Calculations on a (0001) slab of Ag3Mg (about 7 Å thick, with copper in place of the outermost silver) with WC (remark: doubtful) yield a density of states within about 0.2 eV of the Fermi level of 0.628 states/eV per atom.